{"compound": "elementary step MoO2(CH3)Br* + * → MoO2Br* + CH3* on Mo(110)", "method": "harmonic transition-state theory on r²SCAN+rVV10//rev-vdW-DF2", "remark": "the same calculation in rev-vdW-DF2 missed its lab check on barriers", "decadic logarithm of the forward rate coefficient in s⁻¹ at 200 °C": 9.5, "decadic logarithm of the forward rate coefficient in s⁻¹ at 300 °C": 10.1, "decadic logarithm of the forward rate coefficient in s⁻¹ at 400 °C": 10.5, "log10 kb (s⁻¹ per site, unit coverages) at 300 °C": 7.1}
{"compound": "ferroelectric orthorhombic hafnium oxide", "system": "Cu interstitial (Cu_i), at the lowest point of the migration energy curve", "method": "HSE06 hybrid DFT", "remark": "not checked against measurements", "P_min (q = +1, EF at VBM), lowest principal value of the elastic dipole tensor Pij (P > 0 for expansion) [eV]": 10.5, "middle eigenvalue of the elastic dipole tensor, charge state +1, EF at the valence band maximum (positive for lattice expansion) [eV]": 11.0, "largest principal value of the elastic dipole tensor in charge state +1 with the Fermi level at the VBM (positive for lattice expansion) [eV]": 16.8}
{"compound": "a-In2O3", "system": "O atom (neighbours In at 2.08 Å (which has 4 O), In at 2.19 Å (4 O), In at 2.24 Å (5 O), In at 2.29 Å (7 O); 2.55 Å from the defect) at an O vacancy (charge 0; the missing O was bonded to 3 In; nearest metals In at 1.8 Å, In at 1.8 Å, In at 2.5 Å, In at 3.4 Å and In at 3.7 Å)", "method": "r²SCAN with a full core hole", "remark": "such values missed their lab check; a learned potential made the glass", "O K-edge onset energy relative to that of the same atom in the defect-free cell [eV]": -0.65, "shift of the intensity-weighted mean energy of the O K-edge absorption vs. the same atom with the defect absent [eV]": -0.16}
{"compound": "the gas-phase ion-pair formation e⁻ + Cu(OH)(Me-amd) → Cu(Me-amd)⁺ + OH⁻ + e⁻", "system": "Me-amd: N,N'-dimethylacetamidinato", "method": "PBE0-D3(BJ)//ωB97X-D3(BJ)", "remark": "not checked against measurements", "thermodynamic threshold energy at 0 K [eV]": 8.40}
{"compound": "InGaZnO4", "space_group": "P2/m", "system": "Zn on Ga's site next to a vacancy of O, with its cations ordered, on the O site with 2 Ga + 2 Zn neighbours at a mean 1.99 Å, net spin 1 μB at charge 0 and 0 μB at charge -1", "method": "HSE06 hybrid DFT", "remark": "one charge is never the lowest (negative U); from an extrapolated curve; such barriers missed their lab check, and real ones can be far lower", "Eb (Marcus), electron capture, q = 0 [eV]": 0.19, "activation barrier for capture of a hole at charge -1, Marcus model [eV]": 0.75}
{"compound": "the gas-phase dissociative ionization e⁻ + Ni(vtms)(CO)2 → Ni(CO)2 + SiMe3(vinyl)⁺ + 2 e⁻", "system": "vtms: vinyltrimethylsilane", "method": "PBE0-D3(BJ)//ωB97X-D3(BJ)", "remark": "not checked against measurements", "thermodynamic threshold energy at 0 K [eV]": 10.47}
{"compound": "the gas-phase ion-pair formation e⁻ + SnCl2(py) → SnCl2⁻ + pyridine⁺ + e⁻", "system": "py: pyridine", "method": "B2GP-PLYP-D3(BJ)//ωB97X-D3(BJ)", "remark": "not checked against measurements", "thermodynamic threshold energy at 0 K [eV]": 8.64}
{"compound": "elementary step CH3N(C)CH2CO* + * → CH3N(C)CH2* + CO* on Ni(111)", "method": "harmonic transition-state theory on rev-vdW-DF2", "remark": "this method missed its lab check on barriers", "decadic logarithm of the forward rate coefficient in s⁻¹ at 200 °C": 6.9, "decadic logarithm of the forward rate coefficient in s⁻¹ at 300 °C": 8.2, "decadic logarithm of the forward rate coefficient in s⁻¹ at 400 °C": 9.0, "log10 kb (s⁻¹ per site, unit coverages) at 300 °C": 3.8}
{"compound": "(111) face of TiN with a full O adlayer, one-third H-capped, occupying the positions of the missing next N layer", "system": "F atom (in F2N; bonded to N; accepting an H bond from O) of reacted NF3 (split into F2N (on Ti) and F (on Ti)), coverage = 1.08/nm2", "method": "RPBE ΔSCF on r²SCAN+rVV10 geometries", "remark": "not checked against measurements; an idealized termination; other products may be lower", "F 1s binding energy plus the adsorbate-free surface's work function minus the 1s binding energy of F bonded to N in gaseous NF3 [eV]": -4.90}
{"compound": "α-cristobalite SiO2(101) with 4.9 single silanols per nm²", "system": "etch step (*O)3SiF + SF4(g) → (*O)2SiF2 + *OSF3 (SF4 breaking the Si-O back bond), 1.63 nm² cell", "method": "r²SCAN+rVV10", "remark": "not checked against measurements", "ΔE_ads prior to reaction (< 0 when bound) [eV]": -0.59, "energy of the product state with respect to the non-interacting reactants [eV]": 0.45}
{"compound": "the aqueous equilibrium [Fe(CN)(H2O)5]⁺ + CN⁻ ⇌ [Fe(CN)2(H2O)4] + H2O", "system": "ligand, in any protonation state: cyanide", "method": "ωB97M-V/SMD//B3LYP-D4 with 12 explicit outer waters", "remark": "this method missed its lab check; the method's mean absolute error on like measurements is 1.8 log units", "log10 of the stability constant at 25 °C": 6.0, "standard molar Gibbs energy of reaction at 25 °C [kJ/mol]": -34.4}
{"compound": "zinc-blende SiGe", "space_group": "F-43m", "system": "B on Ge's site next to a vacancy of Si, an ordered alloy, charge 0, spin 1/2, about Cs symmetry, nucleus: Ge with 4 Si at 2.40 to 2.41 Å, 3.95 Å from the atom with the most spin, mean of 2 alike", "method": "PBEsol on HSE06 geometries", "N↑ − N↓ in the atom's Voronoi cell [electrons]": 0.030}